According to r2SCAN meta-GGA, an In atom (neighbours O at 2.05, 2.07, 2.07 and 2.14 Å; nearest metal Zn at 3.00 Å; 3.61 Å from the defect) at an O vacancy holding one H (charge 0; as H on metal; the missing O was bonded to 1 In and 2 Ga; nearest metals Ga at 1.8 Å, Ga at 2.3 Å, Ga at 3.1 Å, In at 3.4 Å and Ga at 3.5 Å) in amorphous In-Ga-Zn oxide (In:Ga:Zn = 1:2:1) (remark: a learned potential made the glass; this form is never the stable one in HSE06) has a s-projected atomic spin population (PAW sphere) of 0.001 electrons, a p component of the local spin magnetization in the PAW sphere of 0.000 electrons and a d spin density integrated over the atom's PAW sphere of 0.000 electrons. At the r2SCAN meta-GGA level, a Zn atom (neighbours O at 1.97, 2.00 and 2.01 Å; nearest metal Ga at 2.65 Å; 1.93 Å from the defect) at an O vacancy with one H 4.2 Å away (charge 0; as H on metal; the missing O was bonded to 2 In and 1 Ga; the metals nearest to the vacant site are Ga at 1.9 Å, Zn at 1.9 Å, Zn at 2.3 Å, In at 3.1 Å and Ga at 3.8 Å) in amorphous In-Ga-Zn oxide (In:Ga:Zn = 1:3:2) (remark: a learned potential made the glass; this form is never the stable one in HSE06) shows a s-projected atomic spin population (PAW sphere) of 0.051 electrons, a p component of the local spin magnetization in the PAW sphere of 0.042 electrons and a d spin density integrated over the atom's PAW sphere of 0.005 electrons. At the HSE06 on r2SCAN geometries level, a Zn atom (neighbours O at 1.94, 1.95 and 1.98 Å; nearest metal Ga at 3.01 Å; 1.77 Å from the defect) at an O vacancy (charge +1; the missing O was bonded to 2 Ga and 1 Zn; nearest metals Ga at 1.6 Å, Zn at 1.8 Å, Ga at 3.1 Å, Zn at 3.3 Å and Ga at 3.5 Å) in Ga-Zn-O in the amorphous phase (Ga:Zn at. ratio 2:1) (remark: a learned potential made the glass; this form is never the stable one in HSE06) shows a s-projected atomic spin population (PAW sphere) of 0.042 electrons, a p component of the local spin magnetization in the PAW sphere of 0.035 electrons and a d spin density integrated over the atom's PAW sphere of 0.003 electrons. At the HSE06 on r2SCAN geometries level, a Ga atom (neighbours O at 1.86, 1.88 and 1.91 Å; nearest metal Ga at 2.68 Å; 4.28 Å from the defect) with the most spin in its sphere at an O vacancy holding one H (charge 0; as H on metal; the missing O was bonded to 1 Ga and 3 Zn; nearest metals Zn at 1.5 Å, Ga at 2.0 Å, Zn at 2.5 Å, Ga at 3.1 Å and Zn at 3.1 Å) in amorphous InGaZnO_x (In/Ga/Zn molar ratio 1/3/6) (remark: a learned potential made the glass; this form is never the stable one in HSE06) shows a s-projected atomic spin population (PAW sphere) of 0.120 electrons, a p component of the local spin magnetization in the PAW sphere of 0.114 electrons and a d spin density integrated over the atom's PAW sphere of 0.008 electrons. According to LAK on r2SCAN geometries, an O atom (neighbours Zn at 1.93 Å (which has 2 O), Zn at 1.94 Å (4 O), Ga at 2.04 Å (4 O), Zn at 2.14 Å (4 O); 2.66 Å from the defect) at an O vacancy holding one H (charge 0; as H on metal; the missing O was bonded to 1 Ga and 3 Zn; nearest metals Ga at 2.0 Å, Zn at 2.0 Å, Zn at 2.5 Å, Zn at 2.5 Å and Zn at 2.8 Å) in Ga-Zn-O in the amorphous phase (Ga:Zn at. ratio 1:2) (remark: a learned potential made the glass; this form is never the stable one in HSE06) has a s-projected atomic spin population (PAW sphere) of 0.003 electrons and a p component of the local spin magnetization in the PAW sphere of 0.046 electrons. At the r2SCAN meta-GGA level, a Zn atom (neighbours O at 1.92, 1.99 and 2.03 Å; H at 1.71 Å; nearest metal Zn at 2.93 Å; 1.71 Å from the defect) at an O vacancy holding one H (charge 0; as H on metal; the missing O was bonded to 5 Zn; nearest metals Zn at 2.0 Å, Zn at 2.2 Å, Zn at 2.2 Å, Zn at 2.4 Å and Zn at 2.5 Å) in amorphous Ga-Zn oxide (Ga:Zn = 1:5) (remark: a learned potential made the glass; it may ionize in a larger cell; this form is never the stable one in HSE06) shows a s-projected atomic spin population (PAW sphere) of 0.003 electrons, a p component of the local spin magnetization in the PAW sphere of 0.006 electrons and a d spin density integrated over the atom's PAW sphere of 0.002 electrons. At the HSE06 on r2SCAN geometries level, an In atom (neighbours O at 2.12, 2.17, 2.17, 2.23, 2.32 and 2.53 Å; nearest metal In at 3.26 Å; 5.07 Å from the defect) at an O vacancy holding one H (charge 0; as H on metal; the missing O was bonded to 1 In and 2 Zn; nearest metals Zn at 1.9 Å, In at 2.2 Å, Zn at 2.2 Å, In at 2.8 Å and Zn at 3.1 Å) in amorphous InGaZnO_x (In/Ga/Zn molar ratio 2/1/3) (remark: a learned potential made the glass; it may ionize in a larger cell; this form is never the stable one in HSE06) shows a s-projected atomic spin population (PAW sphere) of 0.003 electrons, a p component of the local spin magnetization in the PAW sphere of 0.000 electrons and a d spin density integrated over the atom's PAW sphere of 0.000 electrons. According to LAK on r2SCAN geometries, an In atom (neighbours O at 2.08, 2.09, 2.10, 2.14 and 2.20 Å; nearest metal In at 3.16 Å; 4.67 Å from the defect) at an O vacancy (charge +1; the missing O was bonded to 2 In and 1 Ga; nearest metals Ga at 1.7 Å, In at 2.3 Å, In at 2.4 Å, In at 3.1 Å and Ga at 3.5 Å) in In-Ga-O in the amorphous phase (In:Ga at. ratio 3:1) (remark: a learned potential made the glass; this form is never the stable one in HSE06) has a s-projected atomic spin population (PAW sphere) of 0.002 electrons, a p component of the local spin magnetization in the PAW sphere of 0.001 electrons and a d spin density integrated over the atom's PAW sphere of 0.001 electrons.